DFT results

Within rev-vdW-DF2//r²SCAN+rVV10, the reaction In(hfac)2* + F* + Hhfac(g) → In(hfac)3* + HF(g) at a top In atom (originally bonded to 6 F) on InF3(01-12) (1.17 nm² cell) (remark: not checked against measurements; a state may be metastable; crowded by its periodic images) is found to have a ΔE_uptake of the ligand of 0.43 eV.
The reaction Co(py)* + pyridine(g) → Co(py)2* (py = pyridine) at a top Co atom (originally bonded to 5 Cl) on (10-14) facet of CoCl2 (surface unit cell of 1.49 nm²) was studied in RPBE//r²SCAN+rVV10 (remark: not checked against measurements), where its ΔE_uptake of the ligand equals 0.07 eV.
The reaction Ti(OCH3)* + CH3OH(g) → Ti(OCH3)2* + H* (on O) at a top Ti atom (originally bonded to 5 O) on uncovered (110) surface of TiO2 in the rutile structure (surface unit cell of 1.15 nm²) was studied in RPBE//r²SCAN+rVV10 (remark: not checked against measurements; a state may be metastable; sensitive to the slab's thickness), where its ΔE_uptake of the ligand equals 0.90 eV.
Within HSE06-D3(BJ)//r²SCAN+rVV10, the reaction Mg* + pyridine(g) → Mg(py)* (py = pyridine) at a top Mg atom (originally bonded to 5 F) on MgF2(110) (1.58 nm² cell) (remark: not checked against measurements) is found to have a ΔE_uptake of the ligand of -1.52 eV.
The reaction Sn(PMe3)* + PMe3(g) → Sn(PMe3)2* at a top Sn atom (originally bonded to 6 F) on (001) facet of SnF4 (surface unit cell of 1.65 nm²) was studied in r²SCAN+rVV10 (remark: not checked against measurements; a state may be metastable), where its ΔE_uptake of the ligand equals 0.24 eV.
The reaction Hf(OCH3)* + F* + CH3OH(g) → Hf(OCH3)2* + HF(g) at a top Hf atom (originally bonded to 6 F) on amorphous HfF4 (1.39 nm² cell) was studied in rev-vdW-DF2//r²SCAN+rVV10 (remark: not checked against measurements; one site of one small amorphous model), where its ΔE_uptake of the ligand equals 0.05 eV.
The reaction Al* + F* + Zn(C2H5)2(g) → Al(C2H5)* + ZnF(C2H5)(g) at a top Al atom (originally bonded to 4 F and 2 O) on a-AlOF (rebuilt surface structure, A_cell = 1.39 nm²) was studied in rev-vdW-DF2//r²SCAN+rVV10 (remark: not checked against measurements; one site of one small amorphous model), where its ΔE_uptake of the ligand equals 0.85 eV.
The reaction ZrCl* + F* + SiCl4(g) → ZrCl2* + SiFCl3(g) at a top Zr atom (originally bonded to 6 F) on a-ZrF4 (surface unit cell of 1.39 nm²) was studied in HSE06-D3(BJ)//r²SCAN+rVV10 (remark: not checked against measurements; a state may be metastable; one site of one small amorphous model), where its ΔE_uptake of the ligand equals 0.00 eV.
Within rev-vdW-DF2//r²SCAN+rVV10, the reaction Zr(OCH3)* + F* + CH3OH(g) → Zr(OCH3)2* + HF(g) at a top Zr atom (originally bonded to 6 F) on β-ZrF4 (100) facet (surface unit cell of 1.54 nm²) (remark: not checked against measurements; a state may be metastable) is found to have a ΔE_uptake of the ligand of 0.26 eV.
Within r²SCAN+rVV10, the reaction Sc* + F* + CH4(g) → Sc(CH3)* + HF(g) at a top Sc atom (originally bonded to 5 F) on ScF3(100) at its fivefold site (1.62 nm² cell) (remark: not checked against measurements; a state may be metastable) is found to have a ΔE_uptake of the ligand of 2.87 eV.
Within RPBE//r²SCAN+rVV10, the reaction Ga(CH3COO)* + F* + CH3COOH(g) → Ga(CH3COO)2* + HF(g) at a top Ga atom (originally bonded to 3 F and 2 O) on fluorinated β-Ga2O3(010) with 11.6×10¹⁴ F/cm² (surface unit cell of 1.37 nm²) (remark: not checked against measurements; a state may be metastable; the surface is metastable, as it has a lower form) is found to have a ΔE_uptake of the ligand of 0.04 eV.
Within HSE06-D3(BJ)//r²SCAN+rVV10, the reaction In(OiPr)* + iPrOH(g) → In(OiPr)2* + H* (on O) at a top In atom (originally bonded to 5 O) on (111)-oriented bixbyite In2O3 with a clean surface (surface unit cell of 1.78 nm²) (remark: not checked against measurements; a state may be metastable) is found to have a ΔE_uptake of the ligand of -1.69 eV.
Within ωB97M-V//r²SCAN+rVV10, the reaction Ag* + Cl* + CF3COOH(g) → Ag(CF3COO)* + HCl(g) at a top Ag atom (originally bonded to 4 Cl) on AgCl(100) (1.81 nm² cell) (remark: not checked against measurements; the whole slab distorted, so it may not be the real surface) is found to have a ΔE_uptake of the ligand of 0.82 eV.
Within ωB97M-V//r²SCAN+rVV10, the reaction Hf(hfac)* + Hhfac(g) → Hf(hfac)2* + H* (on O) at a top Hf atom (originally bonded to 5 O) on clean a-HfO2 (surface unit cell of 1.19 nm²) (remark: not checked against measurements; a state may be metastable; crowded by its periodic images; one patch of a glass that a learned potential made) is found to have a ΔE_uptake of the ligand of -1.55 eV.
Within RPBE//r²SCAN+rVV10, the reaction ZrH2* + F* + SiH4(g) → ZrH3* + SiH3F(g) at a top Zr atom (originally bonded to already come out onto the surface, 6.4 Å from its site, and has 6 F) on fluorinated m-ZrO2(-111) with 18.0 F/nm² (rebuilt surface structure, A_cell = 1.33 nm²) (remark: not checked against measurements; includes a rearrangement of the surface; the surface has many rebuilt forms, and lower ones may exist; the surface is metastable, as it has a lower form) is found to have a ΔE_uptake of the ligand of 0.37 eV.
Within HSE06-D3(BJ)//r²SCAN+rVV10, the reaction Y* + F* + HI(g) → YI* + HF(g) at a top Y atom (originally bonded to 8 F) on YF3(010) (1.66 nm² cell) (remark: not checked against measurements) is found to have a ΔE_uptake of the ligand of -0.06 eV.
The reaction Si* + F* + Hacac(g) → Si(acac)* + HF(g) at a top Si atom (originally bonded to 3 O and 1 F) on amorphous-phase SiO2, θ(F) = 4.1 nm⁻² (surface unit cell of 1.45 nm²) was studied in RPBE//r²SCAN+rVV10 (remark: not checked against measurements; a state may be metastable; one patch of a glass that a learned potential made), where its ΔE_uptake of the ligand equals 1.43 eV.
Within rev-vdW-DF2//r²SCAN+rVV10, the reaction Zn(Me2amd)* + F* + H(Me2amd)(g) → Zn(Me2amd)2* + HF(g) (Me2amd = N,N'-dimethylacetamidinate) at a top Zn atom (originally bonded to 5 F) on (110) facet of ZnF2 (surface unit cell of 1.65 nm²) (remark: not checked against measurements; a state may be metastable) is found to have a ΔE_uptake of the ligand of 0.16 eV.
The reaction Zr* + F* + H2(g) → ZrH* + HF(g) at a top Zr atom (originally bonded to already come out onto the surface, 6.4 Å from its site, and has 6 F) on fluorinated monoclinic ZrO2(-111), with 18.0 F per nm² (in a rebuilt form of the surface, 1.33 nm² cell) was studied in HSE06-D3(BJ)//r²SCAN+rVV10 (remark: not checked against measurements; includes a rearrangement of the surface; the surface has many rebuilt forms, and lower ones may exist; the surface is metastable, as it has a lower form), where its ΔE_uptake of the ligand equals 2.05 eV.
The reaction Pd(CO)* + CO(g) → Pd(CO)2* at a top Pd atom (originally bonded to 4 Cl) on (110) surface of α-PdCl2 (surface unit cell of 1.55 nm²) was studied in r²SCAN+rVV10 (remark: not checked against measurements; a state may be metastable), where its ΔE_uptake of the ligand equals -0.67 eV.
The reaction Mg(acac)* + Hacac(g) → Mg(acac)2* + H* (on O) at a top Mg atom (originally bonded to 5 O) on clean MgO(100) slab (surface unit cell of 1.41 nm²) was studied in HSE06-D3(BJ)//r²SCAN+rVV10 (remark: not checked against measurements; a state may be metastable; crowded by its periodic images), where its ΔE_uptake of the ligand equals -1.36 eV.
The reaction Ga(OCH3)* + F* + CH3OH(g) → Ga(OCH3)2* + HF(g) at a top Ga atom (originally bonded to 5 F) on GaF3(01-12) at its fivefold site (2.01 nm² cell) was studied in RPBE//r²SCAN+rVV10 (remark: not checked against measurements; a state may be metastable), where its ΔE_uptake of the ligand equals 0.73 eV.
The reaction Zn* + THF(g) → Zn(THF)* at a top Zn atom (originally bonded to 4 Cl) on (100) crystal face of the δ form of ZnCl2 (surface unit cell of 1.82 nm²) was studied in ωB97M-V//r²SCAN+rVV10 (remark: not checked against measurements), where its ΔE_uptake of the ligand equals -0.76 eV.
Within r²SCAN+rVV10, the reaction Al* + N2H4(g) → Al(N2H4)* at a top Al atom (originally bonded to 5 F) on α-AlF3(01-12), five-coordinated site (surface unit cell of 1.92 nm²) (remark: not checked against measurements) is found to have a ΔE_uptake of the ligand of -2.57 eV.